When cubic GaAs(110) on a monoclinic AlGa3N4(010) [wurtzite (11-20)] substrate is calculated with r2SCAN+rVV10, the work of separation (WoS) is 1.09 J/m², the minimum interfacial distance is 1.93 Å and the interface dipole barrier is 0.00 eV.
When C2/m Hf2Te(100) on Pnma LaYO3(110) is calculated with r2SCAN+rVV10 (remark: this method failed a lab check: work of separation), the work of separation (WoS) is 1.34 J/m².
When face-centered cubic Au(111) on a tetragonal Co2B(101) substrate is calculated with r2SCAN+rVV10, the work of separation (WoS) is 2.81 J/m², the minimum interfacial distance is 2.27 Å and the contact potential difference V_CPD is 0.92 eV.
When I4/m Zr5Te4(100) on F-43m SiGe(110) is calculated with r2SCAN+rVV10 (remark: this method failed a lab check: work of separation), the work of separation (WoS) is 1.34 J/m².
When Y(0001) bonded to Ta-terminated Ta2B(001) (CuAl2 type) is calculated with r2SCAN+rVV10, the interfacial cleavage energy is 3.04 J/m², the adhesion work (no more than twice the surface energy of the metal) is 2.42 J/m², the contact angle θ is 0 ° and the interfacial distance is 2.77 Å.
When orthorhombic ScGe(010) on a cubic SrZrO3(110) substrate is calculated with r2SCAN+rVV10 (remark: this method failed a lab check: work of separation), the work of separation (WoS) is 1.48 J/m².
We ran r2SCAN+rVV10 on Pm-3m ZrIr3(100) on Cmcm BaPd(010) and found that its work of separation (WoS) is 2.40 J/m², its minimum interfacial distance is 2.70 Å and its contact potential difference V_CPD is 2.98 eV.
When orthorhombic InGaN2(100) [wurtzite (11-20)] on a PbFCl-type LaSF(001) substrate is calculated with r2SCAN+rVV10, the work of separation (WoS) is 1.97 J/m², the minimum interfacial distance is 2.32 Å and the interface dipole barrier is 0.07 eV.
We ran r2SCAN+rVV10 on CrB-type TaB(010) on a corundum-type Cr2O3(01-12) substrate (remark: this method failed a lab check: work of separation) and found that its work of separation (WoS) is 3.47 J/m².
We ran r2SCAN+rVV10 on Bi(0001) on SrVO3(110) (cubic perovskite structure) and found that its interfacial cleavage energy is 0.38 J/m², its adhesion work (no more than twice the surface energy of the metal) is 0.38 J/m², its contact angle θ is 77 ° and its interfacial distance is 2.42 Å.
When I-43d Cu15Si4(110) on P63/mmc V2AlC(0001) is calculated with r2SCAN+rVV10, the work of separation (WoS) is 4.19 J/m², the minimum interfacial distance is 2.38 Å and the contact potential difference V_CPD is -0.31 eV.
When body-centered cubic Nb(110) on a cubic V3Sb(110) substrate is calculated with r2SCAN+rVV10, the work of separation (WoS) is 4.63 J/m², the minimum interfacial distance is 2.32 Å and the contact potential difference V_CPD is 0.89 eV.
We ran r2SCAN+rVV10 on cubic TiRu(110) on an orthorhombic YF3(010) substrate (remark: this method failed a lab check: work of separation) and found that its work of separation (WoS) is 1.12 J/m².
We ran r2SCAN+rVV10 on F-43m CdTe(100) on P4/nmm CaHI(001) and found that its work of separation (WoS) is 0.19 J/m², its minimum interfacial distance is 3.41 Å and its interface dipole barrier is 0.26 eV.
We ran r2SCAN+rVV10 on CsCl-type YAg(110) on a monoclinic Sr2B2O5(101) substrate (remark: this method failed a lab check: work of separation) and found that its work of separation (WoS) is 1.10 J/m².
We ran r2SCAN+rVV10 on spinel Ag2MoO4(110) on a cubic ZnSe2(110) substrate and found that its work of separation (WoS) is 0.85 J/m², its minimum interfacial distance is 1.95 Å and its interface dipole barrier is -0.25 eV.
We ran r2SCAN+rVV10 on P63/mmc V2AlC(0001) on P63/mmc WS2(0001) (remark: this method failed a lab check: work of separation) and found that its work of separation (WoS) is 1.90 J/m².
When t-ZrO2(100) on a cubic GaP(100) substrate is calculated with r2SCAN+rVV10, the work of separation (WoS) is 1.33 J/m², the minimum interfacial distance is 1.89 Å and the interface dipole barrier is -1.31 eV.
We ran r2SCAN+rVV10 on H-phase Ti2AlN(10-10) on a rhombohedral PdCoO2(01-12) substrate and found that its work of separation (WoS) is 2.13 J/m², its minimum interfacial distance is 1.87 Å and its contact potential difference V_CPD is -0.97 eV.
When Sn(100) bonded to NbN(001) (rock salt type) is calculated with r2SCAN+rVV10, the interfacial cleavage energy is 1.14 J/m², the adhesion work (no more than twice the surface energy of the metal) is 1.14 J/m², the contact angle θ is 23 ° and the interfacial distance is 2.69 Å.
When cubic CdS(110) on a tetragonal AlGaAs2(112) [zincblende (110)] substrate, coincidence cell 2 is calculated with r2SCAN+rVV10, the interfacial separation energy per unit area is 1.56 J/m², the minimum distance across the interface is 2.29 Å and the interface dipole potential step is -0.05 eV.
When tetragonal CuAl2(101) on an orthorhombic perovskite YScO3(001) substrate is calculated with r2SCAN+rVV10 (remark: this method failed a lab check: work of separation), the work of separation (WoS) is 1.81 J/m².
We ran r2SCAN+rVV10 on tetragonal AlGaAs2(100) [zincblende (110)] on a tetragonal Cu2ZnSiTe4(001) substrate and found that its work of separation (WoS) is 0.51 J/m², its minimum interfacial distance is 2.33 Å and its interface dipole barrier is 0.04 eV.
We ran r2SCAN+rVV10 on Cmcm ZrSi2(001) on P-3m1 MgBe2N2(10-11) (remark: this method failed a lab check: work of separation) and found that its work of separation (WoS) is 0.69 J/m².